First-principles data

Within DFT (r2SCAN), Ga2S5Sr2 (Pbca) is found to have a mean Bader basin volume (Sr) of 19.2 Å³, a mean Bader basin volume (Ga) of 12.3 Å³ and a mean Bader basin volume (S) of 29.9 Å³.
Within DFT (r2SCAN), RhY4 (Pm) is found to have a mean Bader basin volume (Y) of 26.7 Å³ and a mean Bader basin volume (Rh) of 38.2 Å³.
PuRbSe4 (P4/nbm) was studied in r2SCAN+rVV10, where its mean Bader basin volume (Rb) equals 28.8 Å³, its mean Bader basin volume (Pu) equals 20.6 Å³ and its mean Bader basin volume (Se) equals 30.4 Å³.
Within DFT (r2SCAN), Ge5Sr3 (Fdd2) is found to have a mean Bader basin volume (Sr) of 20.4 Å³ and a mean Bader basin volume (Ge) of 31.0 Å³.
Ac2RaS5Zn (I4/mcm) was studied in r2SCAN+rVV10, where its mean Bader basin volume (Ra) equals 30.3 Å³, its mean Bader basin volume (Zn) equals 12.6 Å³, its mean Bader basin volume (Ac) equals 23.4 Å³ and its mean Bader basin volume (S) equals 28.8 Å³.
Within DFT (r2SCAN), AuSi3SrY (Fmmm) is found to have a mean Bader basin volume (Sr) of 17.7 Å³, a mean Bader basin volume (Y) of 16.9 Å³, a mean Bader basin volume (Au) of 28.6 Å³ and a mean Bader basin volume (Si) of 21.8 Å³.
Within DFT (r2SCAN), ScZn3 (Cmcm) is found to have a mean Bader basin volume (Sc) of 11.6 Å³ and a mean Bader basin volume (Zn) of 17.7 Å³.
Br2ClGa2 (P-1) was studied in r2SCAN+rVV10, where its mean Bader basin volume (Ga) equals 17.3 Å³, its mean Bader basin volume (Br) equals 36.1 Å³ and its mean Bader basin volume (Cl) equals 29.9 Å³.
Within DFT (r2SCAN), AlH6NaSr (F-43m) is found to have a mean Bader basin volume (Na) of 9.3 Å³, a mean Bader basin volume (Sr) of 18.1 Å³, a mean Bader basin volume (Al) of 4.2 Å³ and a mean Bader basin volume (H) of 11.5 Å³.
LiO12Ra4Sb3 (Im-3m) was studied in DFT (r2SCAN), where its mean Bader basin volume (Li) equals 3.6 Å³, its mean Bader basin volume (Ra) equals 24.4 Å³, its mean Bader basin volume (Sb) equals 9.3 Å³ and its mean Bader basin volume (O) equals 13.7 Å³.
Within DFT (r2SCAN), Mg3Pt4Sn (I4/mmm) is found to have a mean Bader basin volume (Mg) of 5.2 Å³, a mean Bader basin volume (Pt) of 24.2 Å³ and a mean Bader basin volume (Sn) of 16.2 Å³.
Within r2SCAN+rVV10, Bi2K2NaSc (Ibam) is found to have a mean Bader basin volume (K) of 26.0 Å³, a mean Bader basin volume (Na) of 11.0 Å³, a mean Bader basin volume (Sc) of 14.7 Å³ and a mean Bader basin volume (Bi) of 68.4 Å³.
Ru2Ta3W (Imma) was studied in DFT (r2SCAN), where its mean Bader basin volume (Ta) equals 13.7 Å³, its mean Bader basin volume (W) equals 18.2 Å³ and its mean Bader basin volume (Ru) equals 18.4 Å³.
Within r2SCAN+rVV10, Br7CsNa2Pb2 (I4/mmm) is found to have a mean Bader basin volume (Cs) of 44.7 Å³, a mean Bader basin volume (Na) of 9.7 Å³, a mean Bader basin volume (Pb) of 24.2 Å³ and a mean Bader basin volume (Br) of 42.2 Å³.
Within DFT (r2SCAN), Sr2Zn(OH)6 (P21/c) is found to have a mean Bader basin volume (Sr) of 16.2 Å³, a mean Bader basin volume (Zn) of 9.2 Å³, a mean Bader basin volume (O) of 14.8 Å³ and a mean Bader basin volume (H) of 2.1 Å³.
calcium tellurite (CaTeO3) (P21) was studied in DFT (r2SCAN), where its mean Bader basin volume (Ca) equals 12.1 Å³, its mean Bader basin volume (Te) equals 24.1 Å³ and its mean Bader basin volume (O) equals 16.6 Å³.
As2Cu2K3Rb (Pm) was studied in r2SCAN+rVV10, where its mean Bader basin volume (Rb) equals 28.2 Å³, its mean Bader basin volume (K) equals 22.7 Å³, its mean Bader basin volume (Cu) equals 24.1 Å³ and its mean Bader basin volume (As) equals 39.3 Å³.
In3Mg4Sn2 (P-1) was studied in DFT (r2SCAN), where its mean Bader basin volume (Mg) equals 8.3 Å³, its mean Bader basin volume (In) equals 33.2 Å³ and its mean Bader basin volume (Sn) equals 39.5 Å³.
F2HMn2O3P (Pnma) was studied in r2SCAN+U, where its mean Bader basin volume (Mn) equals 10.2 Å³, its mean Bader basin volume (H) equals 9.0 Å³, its mean Bader basin volume (P) equals 3.7 Å³, its mean Bader basin volume (O) equals 15.4 Å³ and its mean Bader basin volume (F) equals 14.1 Å³.
Within r2SCAN+rVV10, C16H8Br6IS12 (P-1) is found to have a mean Bader basin volume (C) of 9.6 Å³, a mean Bader basin volume (H) of 5.8 Å³, a mean Bader basin volume (S) of 23.5 Å³, a mean Bader basin volume (I) of 41.0 Å³ and a mean Bader basin volume (Br) of 33.6 Å³.
K2MnRh2S6 (C2/m) was studied in DFT (r2SCAN), where its mean Bader basin volume (K) equals 21.2 Å³, its mean Bader basin volume (Mn) equals 9.4 Å³, its mean Bader basin volume (Rh) equals 14.2 Å³ and its mean Bader basin volume (S) equals 25.1 Å³.
BiF6La (Amm2) was studied in DFT (r2SCAN), where its mean Bader basin volume (La) equals 17.0 Å³, its mean Bader basin volume (Bi) equals 16.0 Å³ and its mean Bader basin volume (F) equals 13.0 Å³.
B2 HgHo was studied in DFT (r2SCAN), where its mean Bader basin volume (Ho) equals 17.8 Å³ and its mean Bader basin volume (Hg) equals 31.7 Å³.
Fe3Mn (Imm2) was studied in DFT (r2SCAN), where its mean Bader basin volume (Mn) equals 12.4 Å³ and its mean Bader basin volume (Fe) equals 13.0 Å³.